Simulation summary

Compound  Space group  System  Method  Remark  Direct multiphonon electron capture cross-section at room temperature, charge state +1 [cm²]  Direct multiphonon electron capture cross-section at 150 K, charge state +1 [cm²]  Direct multiphonon electron capture cross-section at 450 K, charge state +1 [cm²]  Nonradiative electron capture coefficient at room temperature, direct multiphonon emission, for a center initially in charge state +1 [cm³/s]  Eσ for electron capture near 300 K, initial charge state q = +1 [eV]
diamond cubic silicon  Fd-3m, No. 227  V(Si)-Ge(Si), net magnetization 1 μB (q = +1), 0 μB (q = 0)  HSE06 + one-dimensional multiphonon theory  the spin is unsure; a lower electronic state was found; from an extrapolated curve; other routes probably dominate; such values missed their lab check badly, and real capture can be far faster  8.1e-18  4.1e-20  8.6e-17  1.7e-10  0.17